[DFT-r2SCAN] lautite (CuAsS), evaluated at temperature T = 600 K: frequency below which heat is carried (50%) = 38 cm-1, frequency below which heat is carried (90%) = 86 cm-1
[DFT-r2SCAN] orthorhombic YMgAlS4 [Imma, no. 74], evaluated at temperature T = 600 K: frequency below which heat is carried (50%) = 50 cm-1, frequency below which heat is carried (90%) = 146 cm-1
[r2SCAN+U] NiGa2CrO6 [C2/c], at 300 K: frequency below which heat is carried (50%) = 70 cm-1, frequency below which heat is carried (90%) = 176 cm-1
[DFT-r2SCAN] trigonal In4Sb2S9 [P-3c1, no. 165], evaluated at temperature T = 300 K: frequency below which heat is carried (50%) = 32 cm-1, frequency below which heat is carried (90%) = 124 cm-1